DFT results

AlGaIn2N4 (P-42m), (001) in-plane biaxial strain of -1% / PET-OMat-S (machine-learned potential) / strain energy: 1.735 meV/atom / mean biaxial stress (tension positive): -2.075 GPa